First-principles data

Crystal; Space group; Method; Lowest zone-center optical phonon frequency (negative if imaginary) [cm^-1]
W2TaMo3; P2/m; EAM (force field); 95.45